Relaxed structures from a DFT study of interstitial H in amorphous In-Al-Zn oxide (In:Al:Zn = 3:1:2)

They can include metastable forms and reference structures, such as a clean host or a free molecule. Learned potentials proposed many of the starting structures, and made any amorphous part.

A periodic cell (Al11HIn33O88Zn22, charge +1), relaxed in r2SCAN:
155
Lattice="12.4592 0 0 0 12.4592 0 0 0 12.4592" pbc="T T T"
In 2.814 0.363 0.025
In 5.787 10.583 0.031
Al 2.463 9.489 0.071
Zn 11.872 9.695 0.149
O 4.902 0.017 0.255
Zn 10.39 7.055 0.331
Zn 8.789 10.623 0.259
O 7.518 12.272 0.34
In 4.597 3.691 0.417
O 10.985 5.23 0.407
Zn 11.845 12.356 0.517
Al 0.234 4.896 0.648
O 2.048 11.05 0.74
Zn 8.777 1.272 1.011
O 5.95 2.147 0.958
O 0.285 3.163 1.084
O 8.562 3.789 1.33
O 11.321 8.347 1.387
O 2.546 8.744 1.642
O 10.529 0.815 1.717
O 0.931 6.064 1.662
In 2.904 6.712 1.744
O 8.806 6.889 1.688
Al 6.075 0.469 1.759
O 3.264 4.452 1.8
O 5.884 5.082 1.911
O 12.063 10.96 1.897
O 2.524 1.121 2.005
Zn 2.063 2.966 1.976
O 8.998 10.225 2.173
O 5.908 11.104 2.19
Zn 6.971 3.226 2.265
H 3.901 1.027 2.519
In 9.843 5.038 2.462
Zn 0.053 7.399 2.612
O 7.61 1.086 2.711
In 1.44 10.235 2.659
In 11.779 2.067 2.86
In 7.058 6.507 2.886
In 9.829 8.422 2.946
O 6.053 8.267 3.034
O 4.751 0.815 3.059
In 10.448 11.504 3.223
In 7.204 10.004 3.423
In 4.583 4.884 3.586
O 10.876 6.649 3.612
Zn 4.509 11.335 3.614
O 10.851 3.664 3.725
O 3.575 6.815 3.714
O 1.157 2.478 3.799
O 0.918 8.56 3.833
Zn 2.176 0.759 3.941
O 6.185 3.261 3.961
O 8.447 5.336 4.064
O 2.58 11.253 4.102
O 11.702 0.414 4.282
Al 7.865 0.76 4.43
O 1.325 5.335 4.436
O 10.694 9.764 4.457
O 8.521 11.553 4.505
O 8.369 8.399 4.607
O 3.526 3.555 4.704
Al 1.804 3.74 4.842
Zn 12.012 5.676 4.878
O 5.855 5.924 4.896
In 4.978 8.045 4.892
O 5.529 10.208 4.888
Zn 2.005 7.197 4.956
In 4.911 2.022 5.077
O 6.319 0.514 5.208
Zn 12.151 8.854 5.331
O 8.726 2.064 5.409
In 7.529 3.92 5.387
Zn 10.579 3.25 5.622
O 3.249 0.858 5.651
In 9.18 6.663 5.683
O 3.066 8.69 5.953
In 9.204 9.995 6.058
O 10.719 5.158 6.24
O 0.32 7.228 6.175
O 0.397 10.424 6.256
In 2.533 10.791 6.258
In 11.934 12.441 6.316
O 1.445 3.374 6.506
In 5.996 11.47 6.563
O 5.912 3.261 6.672
O 7.876 5.453 6.807
O 5.398 7.544 6.947
O 10.064 11.761 6.911
In 5.42 5.395 6.99
O 9.969 8.188 6.983
O 11.163 2.026 7.061
O 3.278 5.813 7.215
In 2.427 1.684 7.379
O 7.374 10.059 7.383
In 9.168 1.179 7.457
O 4.173 11.236 7.519
O 1.301 12.431 7.46
Al 2.228 4.493 7.706
O 7.197 0.423 7.841
In 11.937 6.283 7.789
In 3.404 7.858 7.893
Zn 0.132 9.852 8.042
Zn 6.562 8.379 8.218
Zn 6.512 2.421 8.342
O 3.381 3.264 8.288
Zn 12.112 3.088 8.471
O 0.705 4.803 8.541
O 8.517 2.939 8.617
In 8.324 5.16 8.836
O 2.075 9.52 8.787
O 6.175 5 8.941
O 12.121 8.18 9.022
O 10.357 5.909 9.113
In 7.744 11.313 9.135
O 7.895 7.406 9.207
In 9.912 8.118 9.162
O 1.128 2.019 9.297
O 4.825 8.714 9.269
O 11.999 11.131 9.395
O 9.357 10.107 9.54
O 9.509 0.299 9.642
In 4.126 10.704 9.581
O 2.211 7.003 9.695
In 1.068 12.418 9.704
O 5.484 1.95 9.861
Al 1.194 8.424 9.918
Zn 3.77 2.774 10.087
Al 10.447 11.33 10.141
Zn 9.569 2.175 10.207
O 11.254 3.166 10.361
O 6.083 11.402 10.364
O 2.971 12.205 10.374
Al 5.599 5.212 10.552
O 3.887 4.789 10.735
Zn 10.601 4.952 10.844
Al 2.477 5.829 10.994
O 8.623 5.106 11.057
Zn 4.504 7.921 11.077
In 0.766 2.728 11.304
O 5.942 6.736 11.332
O 9.833 7.951 11.274
In 6.38 1.026 11.407
In 7.815 7.511 11.376
O 1.015 9.075 11.541
O 1.095 4.864 11.555
O 0.587 0.672 11.741
O 8.33 2.181 11.694
O 6.263 4.069 11.687
O 4.013 9.7 11.69
O 2.98 2.455 11.869
O 10.578 11.088 11.91
Al 7.95 3.87 12.12
O 3.136 6.96 12.162
O 7.389 9.352 12.242

A periodic cell (Al11HIn33O88Zn22, charge +1), relaxed in HSE06:
155
Lattice="12.4592 0 0 0 12.4592 0 0 0 12.4592" pbc="T T T"
In 2.823 0.367 0.025
In 5.782 10.592 0.029
Al 2.467 9.508 0.067
O 4.91 0.016 0.247
Zn 11.881 9.693 0.159
Zn 8.784 10.641 0.289
In 4.582 3.66 0.404
O 10.984 5.247 0.399
Zn 10.325 7.059 0.353
O 7.515 12.285 0.356
Zn 11.836 12.358 0.514
Al 0.224 4.896 0.636
O 2.084 11.059 0.762
Zn 8.776 1.297 1.036
O 5.95 2.144 0.957
O 0.277 3.167 1.078
O 8.562 3.793 1.334
O 11.292 8.353 1.38
O 2.51 8.727 1.618
O 10.538 0.817 1.726
O 0.939 6.048 1.653
In 2.898 6.704 1.733
O 8.808 6.885 1.742
Al 6.093 0.461 1.756
O 3.285 4.448 1.784
O 5.9 5.09 1.947
O 12.085 10.962 1.902
O 2.557 1.146 1.995
Zn 2.051 2.981 1.971
O 9.007 10.218 2.198
O 5.921 11.093 2.185
Zn 6.95 3.243 2.262
H 3.932 1.03 2.509
In 9.833 5.037 2.483
Zn 0.049 7.402 2.57
O 7.61 1.088 2.72
In 1.457 10.231 2.658
In 11.77 2.065 2.875
In 7.064 6.502 2.909
In 9.836 8.416 2.971
O 4.768 0.806 3.053
O 6.085 8.261 3.08
In 10.462 11.496 3.225
In 7.211 10.009 3.434
In 4.584 4.89 3.585
O 10.893 6.642 3.585
Zn 4.525 11.34 3.616
O 10.827 3.647 3.72
O 3.589 6.821 3.688
O 1.147 2.48 3.789
O 0.916 8.556 3.812
Zn 2.214 0.774 3.923
O 6.192 3.258 3.975
O 8.447 5.344 4.092
O 2.585 11.249 4.103
O 11.682 0.412 4.292
Al 7.854 0.762 4.438
O 1.329 5.339 4.442
O 10.698 9.772 4.462
O 8.515 11.555 4.508
O 8.395 8.403 4.63
O 3.523 3.544 4.661
Al 1.807 3.743 4.824
Zn 12.017 5.715 4.883
O 5.833 5.91 4.92
Zn 2.006 7.202 4.933
In 4.98 8.037 4.898
O 5.535 10.207 4.891
In 4.918 2.034 5.083
O 6.31 0.516 5.217
Zn 12.174 8.87 5.321
O 8.707 2.068 5.42
In 7.517 3.924 5.397
O 3.257 0.881 5.644
Zn 10.574 3.265 5.629
In 9.168 6.665 5.714
O 3.073 8.681 5.95
In 9.209 9.998 6.059
O 10.719 5.177 6.233
O 0.311 7.234 6.179
In 2.537 10.776 6.248
O 0.412 10.428 6.27
In 11.929 12.436 6.314
O 1.451 3.382 6.485
In 5.996 11.469 6.56
O 5.904 3.268 6.678
O 7.88 5.44 6.818
O 5.386 7.538 6.944
O 10.066 11.763 6.905
In 5.418 5.395 7.007
O 9.956 8.197 6.991
O 11.156 2.024 7.058
O 3.287 5.807 7.243
In 2.4 1.692 7.348
In 9.17 1.176 7.443
O 7.374 10.076 7.381
O 4.169 11.226 7.505
O 1.288 12.448 7.452
Al 2.223 4.489 7.7
O 7.209 0.415 7.833
In 11.934 6.286 7.787
In 3.399 7.855 7.89
Zn 0.147 9.857 8.064
Zn 6.552 8.395 8.195
Zn 6.525 2.405 8.34
O 3.355 3.243 8.277
Zn 12.102 3.081 8.487
O 0.695 4.802 8.515
O 8.524 2.925 8.604
In 8.322 5.149 8.841
O 2.073 9.49 8.775
O 6.18 5.004 8.949
O 12.121 8.172 9.033
O 10.35 5.91 9.095
In 7.759 11.32 9.128
O 7.89 7.42 9.18
In 9.911 8.111 9.157
O 1.12 2.017 9.309
O 4.809 8.726 9.258
O 12.002 11.15 9.4
O 9.358 10.101 9.545
O 9.502 0.285 9.646
In 4.142 10.711 9.572
O 2.217 6.995 9.712
In 1.068 12.432 9.707
O 5.509 1.958 9.881
Al 1.199 8.412 9.922
Zn 3.786 2.775 10.069
Al 10.447 11.323 10.143
Zn 9.552 2.171 10.206
O 11.249 3.156 10.368
O 6.096 11.402 10.351
O 2.955 12.163 10.381
Al 5.606 5.213 10.56
O 3.894 4.78 10.726
Zn 10.595 4.95 10.84
O 8.621 5.052 11.023
Al 2.482 5.81 10.998
Zn 4.472 7.912 11.062
In 0.759 2.721 11.309
O 5.939 6.751 11.308
In 7.772 7.58 11.313
O 9.79 7.898 11.256
In 6.386 1.024 11.42
O 1.097 4.848 11.549
O 1.027 9.093 11.533
O 0.598 0.674 11.747
O 8.32 2.177 11.703
O 6.254 4.092 11.721
O 4.024 9.694 11.7
O 2.988 2.444 11.854
O 10.58 11.081 11.911
Al 7.945 3.865 12.124
O 3.149 6.927 12.166
O 7.382 9.377 12.242

A periodic cell (Al11In33O88Zn22), relaxed in r2SCAN:
154
Lattice="12.4592 0 0 0 12.4592 0 0 0 12.4592" pbc="T T T"
In 2.738 0.323 0.033
In 5.874 10.636 0.04
Al 2.544 9.385 0.067
O 7.669 12.106 0.061
Zn 11.974 9.671 0.156
Zn 8.884 10.451 0.162
O 4.867 0.04 0.29
Zn 10.394 7.061 0.333
In 4.629 3.755 0.423
O 11.021 5.252 0.37
Zn 11.923 12.327 0.543
Al 0.271 4.926 0.611
O 2.062 10.954 0.673
Zn 8.759 1.018 0.993
O 5.891 2.165 1
O 0.287 3.205 1.013
O 8.55 3.883 1.339
O 11.358 8.328 1.381
O 0.986 6.069 1.642
O 10.551 0.759 1.716
O 8.863 6.871 1.709
O 2.637 8.72 1.675
O 1.73 0.966 1.844
In 2.963 6.686 1.77
Al 5.744 0.585 1.909
Zn 2.087 2.877 1.871
O 3.273 4.375 1.851
O 5.862 5.116 1.888
O 12.104 10.905 1.899
O 9.033 10.187 2.13
O 5.907 11.188 2.206
Zn 7.045 3.17 2.256
In 9.936 4.981 2.47
Zn 0.098 7.395 2.601
In 1.502 10.24 2.642
O 7.516 1.043 2.654
In 12.03 1.935 2.79
In 7.115 6.475 2.872
In 9.87 8.401 2.949
O 6.125 8.26 3.019
O 4.485 0.847 3.161
In 10.486 11.489 3.198
In 7.24 10.022 3.366
O 10.982 3.547 3.63
In 4.636 4.854 3.598
O 10.937 6.618 3.604
Zn 2.495 0.789 3.695
O 3.647 6.799 3.727
Zn 4.554 11.334 3.684
O 1.358 2.506 3.812
O 0.966 8.555 3.817
O 6.219 3.237 3.938
O 8.515 5.285 4.052
O 2.627 11.231 4.091
O 11.697 0.408 4.286
Al 7.877 0.733 4.376
O 1.407 5.363 4.445
O 8.555 11.538 4.446
O 10.726 9.754 4.452
O 8.418 8.37 4.613
O 3.642 3.652 4.904
Al 1.905 3.772 4.867
Zn 12.089 5.672 4.876
O 5.939 5.908 4.877
In 5.051 8.037 4.882
O 5.611 10.186 4.893
Zn 2.063 7.224 4.955
In 4.935 1.992 5.075
O 6.356 0.481 5.195
Zn 12.203 8.862 5.309
O 8.75 2.03 5.357
In 7.574 3.888 5.375
Zn 10.671 3.183 5.512
O 3.309 0.812 5.71
In 9.23 6.629 5.669
O 3.122 8.703 5.942
In 9.229 9.972 6.048
O 10.774 5.116 6.196
O 0.354 7.237 6.172
O 0.451 10.417 6.249
In 2.58 10.85 6.229
In 11.966 12.423 6.293
O 1.467 3.402 6.518
In 6.036 11.459 6.581
O 5.973 3.229 6.671
O 7.928 5.421 6.794
O 5.447 7.512 6.933
O 10.082 11.751 6.879
O 11.185 2.021 7.032
In 5.437 5.355 6.962
O 10.004 8.164 6.985
O 3.315 5.812 7.238
In 9.196 1.173 7.431
In 2.45 1.706 7.36
O 7.42 10.058 7.401
O 4.216 11.181 7.527
O 1.318 12.446 7.451
Al 2.252 4.502 7.735
In 11.95 6.275 7.765
O 7.226 0.419 7.85
In 3.455 7.865 7.877
Zn 0.195 9.812 8.026
Zn 6.598 8.374 8.205
O 3.395 3.27 8.334
Zn 6.527 2.404 8.366
Zn 12.128 3.088 8.446
O 0.714 4.812 8.545
O 8.539 2.91 8.632
In 8.353 5.131 8.819
O 2.113 9.489 8.8
O 6.198 4.955 8.918
O 12.158 8.15 9.022
O 10.376 5.901 9.095
O 7.921 7.379 9.19
In 9.935 8.112 9.157
In 7.768 11.328 9.176
O 1.148 2.033 9.288
O 4.87 8.699 9.261
O 12.027 11.098 9.347
O 9.564 0.281 9.629
O 9.372 10.097 9.558
In 4.138 10.686 9.598
O 2.28 6.974 9.692
In 1.076 12.419 9.66
O 5.498 1.939 9.896
Al 1.237 8.376 9.913
Zn 3.752 2.706 10.127
Al 10.498 11.306 10.134
Zn 9.579 2.139 10.232
O 11.255 3.16 10.338
O 6.066 11.393 10.349
O 2.972 12.199 10.371
Al 5.634 5.147 10.532
O 3.924 4.746 10.797
Zn 10.634 4.953 10.826
O 8.65 5.092 11.041
Al 2.53 5.828 11.008
Zn 4.59 7.919 11.076
In 0.743 2.716 11.303
O 5.965 6.67 11.308
O 9.835 7.947 11.27
In 7.831 7.452 11.354
In 6.396 1.032 11.46
O 1.133 4.878 11.524
O 0.531 0.642 11.647
O 1.079 8.974 11.551
O 6.313 4.022 11.678
O 4.093 9.682 11.704
O 8.361 2.159 11.752
O 2.966 2.427 11.931
O 10.668 11.014 11.889
Al 8 3.862 12.127
O 3.19 6.968 12.179
O 7.374 9.257 12.265

A periodic cell (Al11HIn33O88Zn22, charge -1), relaxed in r2SCAN:
155
Lattice="12.4592 0 0 0 12.4592 0 0 0 12.4592" pbc="T T T"
In 5.878 10.575 0.047
Zn 12.196 9.802 0.132
O 7.66 12.078 0.067
Zn 8.934 10.407 0.201
Zn 10.652 7.175 0.336
O 4.819 12.402 0.325
In 4.496 3.534 0.359
O 1.755 10.69 0.449
O 11.121 5.317 0.474
Zn 11.969 12.377 0.638
Al 0.392 4.959 0.71
Zn 8.782 0.921 0.972
O 5.909 2.058 1.011
O 0.314 3.222 1.106
O 8.31 4.119 1.438
O 11.533 8.454 1.415
O 1.293 6.109 1.606
O 8.87 6.997 1.577
O 10.534 0.816 1.74
O 2.909 8.783 1.69
O 1.845 0.783 1.798
O 5.327 5.665 1.839
In 3.348 6.756 1.772
Al 5.725 0.475 1.912
Zn 2.067 2.682 1.93
O 3.317 4.072 1.939
O 12.137 11.055 2.068
O 9.053 10.206 2.18
O 5.958 11.103 2.219
Zn 7.145 2.905 2.305
In 9.869 5.091 2.452
In 7.064 6.503 2.566
Zn 0.256 7.325 2.564
In 1.523 10.154 2.57
O 7.555 0.981 2.713
In 11.854 2.038 2.889
In 9.984 8.457 2.954
O 4.518 0.733 3.183
O 6.132 8.206 3.182
In 10.477 11.528 3.277
O 10.989 6.632 3.45
In 7.273 9.976 3.461
Zn 2.488 0.66 3.683
O 10.811 3.638 3.662
In 4.524 4.788 3.652
Zn 4.564 11.186 3.663
O 1.257 2.333 3.828
O 6.122 3.244 3.837
O 1.044 8.517 3.788
O 3.586 6.749 3.865
O 8.332 5.459 3.981
O 2.652 11.131 4.007
O 11.467 0.561 4.397
O 1.293 5.174 4.437
Al 7.894 0.736 4.466
O 10.79 9.791 4.505
O 8.568 11.541 4.527
O 8.495 8.466 4.633
Zn 12.006 5.649 4.812
O 3.552 3.486 4.917
Al 1.813 3.605 4.895
O 5.635 10.141 4.945
In 4.903 1.888 5.031
In 5.005 7.939 4.993
Zn 2.056 7.03 5.105
O 5.719 5.619 5.17
O 6.366 0.457 5.255
Zn 12.352 8.953 5.269
O 8.649 2.116 5.412
In 7.3 4.066 5.38
O 3.22 0.691 5.637
Zn 10.42 3.25 5.567
In 9.085 6.679 5.673
O 3.122 8.786 5.943
O 10.648 5.191 6.109
O 0.257 7.233 6.064
In 9.291 9.993 6.105
In 2.616 10.924 6.171
O 0.495 10.513 6.274
In 11.945 0.08 6.35
O 1.473 3.306 6.593
In 6.046 11.41 6.622
O 5.869 3.113 6.717
O 7.965 5.397 6.838
O 2.92 6.027 6.901
O 5.356 7.378 7.038
O 9.946 8.13 7.04
O 10.083 11.785 6.962
O 11.091 2.106 7.092
In 5 5.126 7.168
In 2.651 1.748 7.401
O 1.233 0.172 7.494
In 9.16 1.211 7.506
O 7.433 10.015 7.456
O 4.22 11.131 7.538
Al 2.045 4.677 7.662
In 11.741 6.374 7.658
O 7.217 0.392 7.912
In 3.4 7.932 7.856
Zn 0.23 9.922 8.069
Zn 6.568 8.286 8.228
O 3.46 3.892 8.346
Zn 6.498 2.334 8.395
O 0.492 4.898 8.424
H 3.891 1.255 8.527
Zn 12.11 3.118 8.479
O 8.482 2.914 8.738
O 2.085 9.438 8.827
In 8.276 5.153 8.863
O 12.108 8.185 8.94
O 6.13 5.006 9.016
O 10.301 5.915 9.13
In 9.895 8.137 9.208
O 4.863 8.726 9.248
In 7.774 11.297 9.221
O 7.895 7.394 9.295
O 1.24 2.227 9.359
O 12.049 11.162 9.413
In 1.047 0.127 9.631
O 2.251 6.868 9.608
O 9.399 10.127 9.639
In 4.105 10.688 9.603
O 9.555 0.308 9.717
Al 1.183 8.261 9.844
Zn 3.687 2.746 9.946
O 5.54 2.104 10.031
Al 10.522 11.348 10.21
Zn 9.57 2.173 10.311
O 11.25 3.188 10.413
O 6.05 11.42 10.369
O 2.867 12.09 10.404
Al 5.616 5.166 10.663
Zn 10.637 4.989 10.859
O 3.915 4.794 10.989
Al 2.532 5.891 11.046
Zn 4.709 7.971 11.031
O 8.645 5.106 11.128
O 9.898 7.937 11.302
In 0.764 2.757 11.373
O 6.006 6.696 11.414
In 6.369 0.99 11.485
In 7.924 7.373 11.496
O 1.03 8.691 11.514
O 1.153 4.908 11.568
O 0.484 0.686 11.66
O 4.088 9.703 11.684
O 2.969 2.318 11.821
O 6.272 4.073 11.847
O 8.39 2.199 11.879
O 10.708 11.031 11.963
O 3.167 7.18 12.111
Al 7.955 3.886 12.194
O 7.411 9.237 12.291
In 2.681 0.137 12.448
Al 2.556 9.104 12.447

A periodic cell (Al11HIn33O88Zn22, charge -1), relaxed in HSE06:
155
Lattice="12.4592 0 0 0 12.4592 0 0 0 12.4592" pbc="T T T"
In 5.883 10.571 0.043
Zn 12.205 9.79 0.137
O 7.655 12.084 0.086
Zn 8.925 10.421 0.234
In 4.477 3.481 0.318
O 4.828 12.388 0.317
Zn 10.578 7.179 0.373
O 11.113 5.329 0.471
O 1.769 10.688 0.462
Zn 11.956 12.373 0.634
Al 0.378 4.964 0.702
Zn 8.779 0.944 0.983
O 5.91 2.043 0.998
O 0.305 3.228 1.102
O 8.331 4.101 1.432
O 11.51 8.458 1.412
O 1.297 6.092 1.607
O 8.875 7.002 1.644
O 2.901 8.766 1.685
O 1.909 0.809 1.783
O 10.542 0.817 1.751
In 3.346 6.747 1.773
Al 5.748 0.462 1.902
Zn 2.054 2.718 1.934
O 3.356 4.076 1.906
O 5.34 5.724 1.886
O 12.155 11.061 2.076
O 9.063 10.2 2.209
O 5.977 11.091 2.213
Zn 7.123 2.915 2.295
In 9.85 5.095 2.471
Zn 0.255 7.333 2.533
In 7.069 6.539 2.604
In 1.537 10.151 2.567
O 7.559 0.992 2.716
In 11.831 2.046 2.908
In 9.996 8.458 2.985
O 4.552 0.724 3.183
O 6.154 8.226 3.246
In 10.497 11.522 3.283
O 11 6.628 3.432
In 7.284 9.993 3.487
In 4.532 4.795 3.647
Zn 2.511 0.661 3.662
O 10.79 3.637 3.664
Zn 4.585 11.197 3.663
O 1.241 2.335 3.81
O 6.128 3.254 3.84
O 1.038 8.521 3.77
O 3.589 6.751 3.867
O 8.319 5.47 4.001
O 2.664 11.128 3.996
O 11.475 0.551 4.402
Al 7.892 0.744 4.468
O 1.289 5.165 4.456
O 10.798 9.801 4.518
O 8.572 11.551 4.526
O 8.52 8.47 4.652
Zn 12.006 5.682 4.811
O 3.548 3.459 4.854
Al 1.816 3.595 4.88
In 4.912 1.89 5.019
In 4.988 7.947 5.003
O 5.639 10.163 4.96
Zn 2.056 7.008 5.108
O 5.691 5.595 5.2
O 6.372 0.468 5.268
Zn 12.382 8.974 5.268
O 8.643 2.119 5.418
In 7.276 4.076 5.388
O 3.229 0.688 5.631
Zn 10.407 3.274 5.58
In 9.08 6.683 5.696
O 3.133 8.789 5.947
O 10.648 5.217 6.106
O 0.254 7.244 6.068
In 9.3 9.998 6.109
In 2.639 10.911 6.149
O 0.528 10.527 6.289
In 11.938 0.084 6.354
O 1.5 3.295 6.579
In 6.049 11.424 6.628
O 5.857 3.108 6.715
O 7.977 5.383 6.838
O 2.92 6.03 6.911
O 5.344 7.38 7.031
O 9.939 8.143 7.044
O 10.083 11.791 6.956
O 11.077 2.11 7.092
In 4.99 5.118 7.182
In 2.637 1.73 7.379
O 1.196 0.206 7.507
In 9.154 1.216 7.484
O 7.434 10.035 7.452
O 4.218 11.15 7.536
Al 2.048 4.668 7.65
In 11.749 6.374 7.657
O 7.231 0.387 7.911
In 3.396 7.929 7.852
Zn 0.256 9.932 8.09
Zn 6.558 8.306 8.205
O 3.465 3.896 8.333
Zn 6.503 2.33 8.398
O 0.49 4.89 8.389
H 3.849 1.255 8.541
Zn 12.1 3.115 8.499
O 8.485 2.903 8.723
O 2.089 9.41 8.822
In 8.276 5.142 8.858
O 12.112 8.175 8.946
O 6.134 4.993 9.016
O 10.295 5.91 9.108
In 9.902 8.127 9.199
O 4.849 8.739 9.235
In 7.797 11.302 9.213
O 7.894 7.402 9.256
O 1.228 2.233 9.38
O 12.053 11.178 9.42
In 1.046 0.142 9.641
O 2.256 6.855 9.619
O 9.405 10.114 9.64
In 4.122 10.696 9.6
O 9.546 0.288 9.729
Al 1.19 8.245 9.847
Zn 3.68 2.721 9.917
O 5.546 2.092 10.042
Al 10.524 11.336 10.214
Zn 9.557 2.165 10.304
O 11.238 3.188 10.421
O 6.072 11.411 10.36
O 2.851 12.057 10.405
Al 5.614 5.152 10.662
Zn 10.617 4.996 10.861
O 3.915 4.784 10.984
Zn 4.671 7.958 11.007
O 8.621 5.084 11.099
Al 2.533 5.877 11.054
O 9.868 7.863 11.278
In 0.752 2.755 11.383
O 5.995 6.699 11.374
In 7.883 7.408 11.419
In 6.373 0.975 11.488
O 1.045 8.699 11.509
O 1.152 4.897 11.568
O 0.489 0.689 11.668
O 4.101 9.696 11.689
O 2.966 2.299 11.794
O 8.375 2.197 11.875
O 6.258 4.085 11.875
O 10.71 11.017 11.964
O 3.166 7.165 12.116
Al 7.945 3.884 12.193
O 7.413 9.239 12.288
In 2.689 0.131 12.442
Al 2.563 9.106 12.447

A periodic cell (Al11HIn33O88Zn22, charge +1), relaxed in r2SCAN:
155
Lattice="12.4592 0 0 0 12.4592 0 0 0 12.4592" pbc="T T T"
In 5.897 10.665 0.018
O 7.697 12.11 0.026
Al 2.521 9.625 0.119
Zn 8.876 10.436 0.144
O 4.929 0.091 0.23
Zn 11.922 9.655 0.175
Zn 10.37 7.04 0.335
O 11.015 5.233 0.39
In 4.682 3.856 0.468
Zn 11.805 12.351 0.458
Al 0.263 4.896 0.624
O 2.253 11.203 0.852
Zn 8.737 1.022 1.006
O 5.883 2.21 1.007
O 0.299 3.163 1.018
O 8.551 3.889 1.352
O 11.348 8.304 1.395
O 2.481 8.778 1.631
H 1.542 12.454 1.607
O 10.533 0.752 1.713
O 0.967 6.039 1.664
O 8.859 6.865 1.727
In 2.911 6.746 1.785
Al 5.706 0.632 1.907
Zn 2.075 2.878 1.86
O 3.275 4.359 1.871
O 5.865 5.154 1.894
O 12.143 10.916 1.851
O 1.451 0.875 2.04
O 9.033 10.196 2.116
O 5.872 11.235 2.185
Zn 7.052 3.183 2.276
In 9.921 4.987 2.496
O 7.492 1.06 2.645
Zn 0.056 7.343 2.629
In 11.99 1.933 2.832
In 1.429 10.184 2.772
In 7.109 6.507 2.902
O 6.111 8.291 3.006
In 9.843 8.4 2.953
O 4.394 0.884 3.116
In 10.484 11.479 3.181
In 7.211 10.056 3.335
In 4.62 4.896 3.594
O 10.977 3.555 3.659
O 10.907 6.62 3.66
O 3.624 6.846 3.711
Zn 4.506 11.368 3.66
O 1.399 2.561 3.765
Zn 2.462 0.817 3.863
O 6.206 3.275 3.942
O 0.915 8.492 3.872
O 8.5 5.289 4.068
O 2.585 11.236 4.146
O 11.685 0.388 4.294
Al 7.857 0.737 4.365
O 10.715 9.755 4.436
O 8.529 11.54 4.428
O 1.39 5.389 4.468
O 8.4 8.366 4.618
O 3.648 3.717 4.942
Al 1.912 3.803 4.873
Zn 12.076 5.672 4.93
O 5.918 5.961 4.867
In 5.043 8.066 4.886
O 5.572 10.21 4.859
Zn 2.055 7.212 5.004
O 6.314 0.494 5.147
In 4.929 2.042 5.079
O 8.732 2.026 5.352
In 7.579 3.889 5.386
Zn 12.125 8.809 5.356
Zn 10.662 3.196 5.543
O 3.319 0.865 5.723
In 9.232 6.635 5.681
O 3.104 8.68 5.96
In 9.193 9.972 6.033
O 10.762 5.11 6.239
O 0.348 7.229 6.24
O 0.4 10.383 6.256
In 2.534 10.783 6.274
In 11.928 12.391 6.303
O 1.452 3.397 6.513
In 6.014 11.474 6.541
O 5.969 3.249 6.672
O 7.913 5.437 6.797
O 5.426 7.527 6.943
O 10.036 11.746 6.876
O 11.168 2.007 7.039
In 5.436 5.376 6.953
O 10.018 8.188 6.989
O 3.303 5.811 7.272
In 9.17 1.179 7.42
In 2.429 1.697 7.382
O 7.383 10.059 7.379
O 1.304 12.428 7.417
O 4.207 11.168 7.493
Al 2.243 4.489 7.737
O 7.195 0.432 7.821
In 11.957 6.266 7.827
In 3.439 7.849 7.905
Zn 0.139 9.755 8.019
Zn 6.584 8.371 8.214
O 3.375 3.257 8.343
Zn 6.508 2.419 8.363
Zn 12.109 3.081 8.442
O 8.523 2.919 8.631
O 0.72 4.79 8.577
In 8.343 5.14 8.822
O 2.1 9.502 8.775
O 6.189 4.962 8.913
O 10.368 5.907 9.123
O 12.154 8.155 9.1
In 7.741 11.334 9.136
O 7.917 7.382 9.19
In 9.925 8.117 9.173
O 1.112 2.002 9.28
O 4.852 8.67 9.297
O 11.972 11.095 9.303
In 4.172 10.659 9.545
O 9.531 0.288 9.615
O 9.325 10.093 9.562
In 1.023 12.393 9.614
O 2.265 7.022 9.773
O 5.492 1.935 9.899
Al 1.247 8.446 9.961
Zn 3.792 2.78 10.141
Al 10.453 11.305 10.108
Zn 9.562 2.146 10.218
O 2.968 12.19 10.215
O 11.246 3.149 10.347
O 6.059 11.383 10.33
Al 5.629 5.178 10.523
O 3.921 4.741 10.789
Zn 10.629 4.943 10.843
Al 2.518 5.814 11.033
O 8.651 5.12 11.054
Zn 4.527 7.938 11.145
In 0.725 2.699 11.29
O 5.938 6.7 11.3
O 9.819 7.981 11.297
In 6.458 1.078 11.449
In 7.812 7.461 11.354
O 1.124 4.853 11.537
O 1.106 9.203 11.553
O 0.603 0.601 11.666
O 6.321 4.05 11.664
O 4.064 9.743 11.726
O 8.372 2.187 11.76
O 10.653 11.023 11.864
O 2.937 2.439 11.964
Al 8.005 3.89 12.139
In 2.903 0.355 12.214
O 3.224 6.883 12.23
O 7.358 9.25 12.293
